First-principles data

non-polar orthorhombic (Pbcn) Hf<sub>0.5</sub>Zr<sub>0.5</sub>O<sub>2</sub> with W on 6.25% of the cation sites and charge-compensating vacancies on 3.12% of the cation sites, fully relaxed, single Zr<sub>15</sub>Hf<sub>14</sub>W<sub>2</sub>O<sub>64</sub> SQS by r²SCAN+rVV10 → average Bader charge of W 3.17 e, average Bader charge of Hf 2.73 e, average Bader charge of Zr 2.70 e, average Bader charge of O -1.33 e